* hydrogen transfer from adsorbed SiH$_2$N(C(CH$_3$)(NCH$_3$))(CH$_3$) to the Ru(10$\bar{1}$5) surface leaving adsorbed SiHN(C(CH$_3$)(NCH$_3$))(CH$_3$): rev-vdW-DF2 (remark: this method missed its lab check) barrier height from the adsorbed reactant to the transition state 0.17 eV
* CH$_3$OH* dissociation to CH$_3$O* + H* at the (110) surface of molybdenum: r²SCAN+rVV10//rev-vdW-DF2 (remark: the same calculation in rev-vdW-DF2 missed its lab check) barrier height from the adsorbed reactant to the transition state 0.25 eV, transition-state energy referenced to the vapor-phase reactant -0.72 eV